First-principles data

Sr2GaSbO6 (Fm-3m) / DFT-HSE06 / magnetic moment per atom 0.00 μB/atom
KPt₂Se₃ (R3̄m) / r2SCAN+rVV10 / static k value 11.1